Simulation summary

Q: What does DFT (PBEsol) give for CaCuO2 (P4/mmm) (+2% biaxial strain in the (100) plane)?
A: The min. optical phonon freq. at Γ (imag. as negative) is 60.92 1/cm.

Task: estimate the HISS result for gold indium fluoride (Au₅InF₈) (#119).
Answer: volume 15.4 Å^3/atom

Q: What does r2SCAN meta-GGA give for InGa₄P₂Bi₃ (#119)?
A: The D(E) averaged from about 0.2 eV below to about 0.2 eV above E_F is 0.048 states/eV per atom.

Q: What does HSE06 hybrid DFT give for intermetallic IrCo₂AlGa₂ (#107)?
A: The D(E) averaged from about 0.4 eV below to about 0.4 eV above E_F is 0.288 states/eV per atom, the spin polarization around the Fermi energy is -30.80 % and the maximum local spin moment is 1.340 Bohr magnetons.

Q: What does r2SCAN meta-GGA give for MgHgSi₂Sb₄ (#82) (remark: without LO-TO splitting)?
A: The maximum zone-center phonon frequency (no LO-TO splitting) is 336 1/cm.

Task: estimate the PET-OMat-S (machine-learned potential) result for yttrium bismuth antimonide (Y₄Bi₃Sb) (#65).
Answer: B_0 52 GPa

Task: estimate the r2SCAN meta-GGA result for Zn2GaPN4 (I-4) (+3% biaxial strain in the (001) plane, other dimensions held) (remark: without LO-TO splitting).
Answer: maximum zone-center phonon frequency (no LO-TO splitting) 830 1/cm

Task: estimate the DFT (PBEsol) result for intermetallic WAg₂ (#71) (remark: without LO-TO splitting).
Answer: maximum zone-center phonon frequency (no LO-TO splitting) 170 1/cm

Q: What does PET-OMat-S (machine-learned potential) give for intermetallic MgVRh₂ (#123)?
A: The ΔE_f is -0.46 eV atom⁻¹.

Q: What does HSE06 hybrid DFT give for intermetallic Cu₂AuIn₂ (#156) (at the lattice parameters of Ni₂AuIn₂)?
A: The D(E) averaged from about 0.2 eV below to about 0.2 eV above E_F is 0.222 states/eV per atom.

Q: What does DFT (PBEsol) give for intermetallic Ca₂RuNi₂ (#71)?
A: The intrinsic resistivity at 300 K is 21.4 μΩ-cm.

Q: What does HSE06 hybrid DFT give for LaPdZnGe2 (I-4m2)?
A: The calculated electronic band gap is 0.00 eV.

Q: What does r²SCAN+rVV10 give for cobalt nickel gallium germanide (CoNi₃Ga₄Ge₄) (#121)?
A: The D(E) averaged from about 0.4 eV below to about 0.4 eV above E_F is 0.452 states/eV per atom.

Q: What does N12 give for rubidium cadmium iridium hydride (RbCdIrH₆) (#216)?
A: The electron band mass is 0.99 m0.

Task: estimate the PET-OMAD-S (machine-learned potential) result for barium platinum silicide (Ba₂PtSi) (#160).
Answer: min. optical phonon freq. at Γ (imag. as negative) 56.53 1/cm

Task: estimate the r2SCAN meta-GGA result for SrSbH (#160).
Answer: calculated direct gap E_g,dir 1.779 eV